Calculated properties

bare Mo(110) slab, reaction MoOF4 → MoOF3* + F* at a full inhibitor layer of (dimethylamino)trimethylsilane (bound by SiMe3(NMe2) → SiC5H14N* + ½ H2; 2.0 per nm²), 10 Pa gas pressure, 1.54 nm² cell
functional: transition-state theory on optB88-vdW//r2SCAN+rVV10
remark: not checked against measurements; the inhibitors move aside, over an unknown barrier; the product can fall back, so it assumes a further step that takes 1 s; with estimated vibrations
log10 of the site-normalised net rate (s⁻¹) at 250 °C, parallel reactions not considered: 0.1
log10 of the site-normalised net rate (s⁻¹) at 400 °C, parallel reactions not considered: 0.1
log10 of the site-normalised net rate (s⁻¹) at 550 °C, parallel reactions not considered: 0.1

non-crystalline Ga₂O₃, 14 O atoms (those within 4 Å of the defect) at interstitial H (charge -1; as H on metal; nearest metals Ga at 1.5 Å, Ga at 2.9 Å, Ga at 2.9 Å, Ga at 3.0 Å and Ga at 3.0 Å)
functional: r²SCAN
remark: not checked against measurements; a learned potential made the glass; usually not the lowest form at this charge; includes a lasting rearrangement of the glass; without the cell's charged background, about 0.2 eV higher per unit of positive charge
mean initial-state ΔE_B(O 1s) relative to the same atoms with no defect: 0.13 eV

ZrSi₂(021) slab with one Br atom substituted at the Zr site 4.3 Å below its Si-terminated surface, axes c < a < b, Br relaxes off the site
functional: r2SCAN+rVV10 on rescaled rev-vdW-DF2 geometries
remark: the same calculation in rev-vdW-DF2 missed its lab check on pure metals; metastable, as a structure with a displaced host atom lies lower
E_f(Br_Zr) vs. HBr(g) − 0.5 H₂(g) and solid Zr: 6.64 eV

gas-phase dissociative ionization e⁻ + BH2(OiPr) → BH2 + OiPr⁺ (rearranged) + 2 e⁻
functional: B2GP-PLYP-D3(BJ)//ωB97X-D3(BJ)
remark: not checked against measurements
minimum energy thermochemically required for the reaction at 0 K: 11.63 eV

GaN(101̄0) with Ga-NH₂ and N-H surface groups, one on each top Ga and N atom, reaction N-H* + GaMe3 → N-GaMe2* + CH4 (first ligand exchange), lateral cell area of 0.99 nm²
functional: r2SCAN+rVV10
zero-point vibrational energy (ZPVE) correction to the barrier height, measured from the adsorbed state: -0.14 eV
ZPE correction to the transition state energy, referenced to the separated reactants: -0.07 eV
ΔE_ZPE of adsorption, prior to reaction: 0.07 eV
change in zero-point energy from the separated reactants to the separated products: -0.01 eV

OH/4H-SiC(0001) (1 OH on every top-layer Si), surface O atom (bonded to Si, and to Hf of the adsorbate; level with the adsorbate-free surface's top heavy atom) beside the adsorbed product of the step O-H* + HfCl4 → O-HfCl3* + HCl, θ = 1.02 nm⁻²
functional: PBEsol ΔSCF on r2SCAN+rVV10 geometries
remark: its lab check passed, but had no case like this; an idealized termination; the product may have lower forms
O 1s binding energy (referenced to the vacuum level of the adsorbate-free surface, calibrated to one measured line): 535.35 eV

interstitial H in amorphous In-Zn-O with an In/Zn atomic ratio of 1/2, N = 156 atoms, sample 2
functional: DD-PBE0
remark: a learned potential made the glass; not checked against measurements; corrected for the glass's own relaxation
+1/-1 charge-state transition level measured downward from the CBM (each charge at its preferred site, non-hydride configurations excluded at -1): -0.91 eV
depth of the thermodynamic transition level ε(+1/-1) below the CBM, using the most stable site for each charge: -0.52 eV

reaction GeH₃Cl(g) + e⁻ → GeH₂Cl⁻(g) + H(g)
functional: CCSD(T)//ωB97X-D3(BJ)
remark: not checked against measurements
minimum energy thermochemically required for the reaction at 0 K: 1.24 eV

wurtzite-type GaN with lithium substituted on 12.5% and silicon on 25% of the cation sites, 0 GPa, Ga₃₀Si₁₂Li₆N₄₈ quasirandom supercell, single configuration, one polar domain
functional: HSE
remark: not checked against measurements
stiffness matrix element C11: 342 GPa
stiffness matrix element C12: 117 GPa
stiffness matrix element C13: 89 GPa
stiffness matrix element C33: 372 GPa
stiffness matrix element C44: 99 GPa

Si(110) with an overlayer of SiO₂, Si atom (bonded to 3 Si at 2.37 to 2.53 Å; 2.0 Å from the defect's centre; 3.0 Å into the Si from the interface) at a Si vacancy (charge 0; 4.8 Å into the Si from the interface) in a stack
functional: PBEsol ΔSCF on HSE06 geometries
remark: atoms' shifts narrowly missed their lab check; one small model of the interface; the frozen core made Si's shifts 12% too large in test molecules
Si 2p binding energy shift with respect to the same atom without the defect: 0.13 eV
Si 2p core-level shift in the initial-state approximation, with respect to the same atom in the absence of the defect: 0.56 eV
screening part of the defect-induced Si 2p core-level shift (same atom, with vs. without the defect): -0.43 eV

dissociation of gas-phase SiHClI⁺ into SiClI⁺ and H
functional: ωB97M-V//ωB97X-D3(BJ)
remark: not checked against measurements
dissociation energy at 0 K: 3.56 eV

N adatom on Ir(111)
functional: r2SCAN+rVV10
remark: not checked against measurements
ΔE_ads from the free atom (negative = exothermic): -5.035 eV

cubic Ta [Im3̄m], Y substituting for Ta at the (112) coherent twin boundary, with an in-plane translation away from the ideal structure
functional: r²SCAN
Bader charge on Y at the site closest to the fault plane: 1.17 e
distance between yttrium and its closest atom, for Y on the site nearest the fault plane: 2.908 Å
yttrium Bader net charge away from the fault (bulk-like site): 1.17 e
d_NN(Y) far from the fault: 2.966 Å
relaxation volume at a bulk-like site far from the fault plane: 8.4 Å³

amorphous 1:3:2 indium-gallium-zinc oxide, Ga atom (neighbours O at 1.83, 1.84 and 1.84 Å; H at 1.57 Å; nearest metal Ga at 3.07 Å; 1.57 Å from the defect) at an O vacancy holding two H (charge +2; as one H on metal and a hydroxyl; the missing O was bonded to 2 Ga and 1 Zn; nearest metals Ga at 1.7 Å, Zn at 1.9 Å, Ga at 2.5 Å, Ga at 3.1 Å and In at 3.5 Å)
functional: r²SCAN
remark: such values missed their lab check; a learned potential made the glass
⁷¹Ga NMR quadrupolar coupling parameter C_Q: -12.2 MHz
EFG tensor asymmetry: 0.53

polar tetragonal (P4mm) PbTiO₃(001) slab between the (001) faces of two short-circuited iridium electrodes, 17 cation planes thick, ending in TiO2, fcc Ir strained to fit the film, abrupt single-domain model, planes counted from the interface that the polarization points away from
functional: r2SCAN+rVV10
remark: not checked against measurements
out-of-plane polar offset Δz(cation–anion) at cation plane 13: 0.27 Å
out-of-plane polar offset Δz(cation–anion) at cation plane 14: 0.33 Å
out-of-plane polar offset Δz(cation–anion) at cation plane 15: 0.24 Å
out-of-plane polar offset Δz(cation–anion) at cation plane 16: 0.25 Å
out-of-plane polar offset Δz(cation–anion) at cation plane 17: 0.24 Å

an isolated pair of neutral Si and As atoms, lowest electronic state found, relative to the separate atoms
functional: scalar-relativistic r2SCAN
remark: not checked against measurements
interatomic potential at 0.5 Å: 928.4 eV
interatomic potential at 0.6 Å: 530.5 eV
interatomic potential at 0.7 Å: 303.0 eV
interatomic potential at 0.8 Å: 181.2 eV
interatomic potential at 0.9 Å: 114.0 eV
interatomic potential at 1 Å: 74.25 eV

HCl on the AlN(0001) surface with 3/4 ML NH₂ and 1/4 ML NH₃ on the top Al atoms, intact molecule, surface coverage 1.00 nm^-2
functional: HSE06-D3//r2SCAN+rVV10
remark: not checked against measurements; the slab has an unscreened polarization field; at best metastable, as a reacted form is lower in r2SCAN+rVV10
E_ads (negative for stable adsorption): -0.16 eV

Cl substituting for Si at the (011) twin boundary in C54 TiSi2, one solute atom per 1.13 nm², with a the shortest axis and c the longest
functional: r²SCAN
remark: not checked against measurements
solute binding energy at the most stable site relative to a substitutional site in bulk TiSi₂, negative if bound: -0.11 eV

an O vacancy with 2 N in place of 2 O beside it near the interface of amorphous HfO2 on amorphous In2O3, 1.3 Å into the amorphous In2O3 from interface 1
functional: HSE
remark: one site in one model
net spin magnetic moment in charge state +1: 1 μ_B
maximum on-site spin moment from Hirshfeld partitioning, on N, charge state +1: 0.72 μ_B

the gas-phase dissociation CHF2CF2 → CHF2 + CF2, parent molecule: 1,1,2,2-tetrafluoroethyl radical
functional: ωB97M-V//ωB97X-D3(BJ)
remark: not checked against measurements
dissociation energy at 0 K: 2.26 eV

a free-standing (110) film of 8 cation layers cut from monoclinic (P21/c) ZrO2, at -1.5% biaxial strain, bare
functional: r2SCAN+rVV10
remark: not checked against measurements
effective coordination number (ECoN) of cation layer 1, counted from the surface (average of the two surfaces): 5.4
effective coordination number (ECoN) of cation layer 2, counted from the surface (average of the two surfaces): 6.5
effective coordination number (ECoN) of cation layer 3, counted from the surface (average of the two surfaces): 6.8
effective coordination number (ECoN) of cation layer 4, counted from the surface (average of the two surfaces): 6.7

EtOH adsorbed on bare θ-TaN(0001), ending in Ta, intact molecule, surface coverage 1.12 nm^-2
functional: vdW-DF2
remark: the surface is metastable, as it has a lower form; at best metastable, as a reacted form is lower in r2SCAN+rVV10
shortest adsorbate–surface O–Ta distance: 2.26 Å

amorphous Si₃N₄, surface groups: 4.3 NH₂/nm² + 4.3 NH/nm², reaction [C4H10N]H* + RuO4 → [C4H10N]ORuO2(OH)* at a full inhibitor layer of butylamine (bound by BuNH2 → C4H11N*; 1.7 per nm²), less one molecule per cell,, slab cell with a surface area of 1.16 nm²
functional: HSE06-D3(BJ)//r2SCAN+rVV10
remark: not checked against measurements; a higher saddle may lie on the way; a lower path may exist; an unconfirmed saddle; its edge-sharing tetrahedra may be unusually reactive; one patch of a glass that a learned potential made; the slab has a lower form
ΔE_TS (vs. separated reactants): 0.07 eV

*SiCH₃ → *CH₃ + *Si over Ru(0001)
functional: r2SCAN+rVV10//rev-vdW-DF2
remark: not checked against measurements
ΔE_r (each adsorbed species calculated separately): 0.28 eV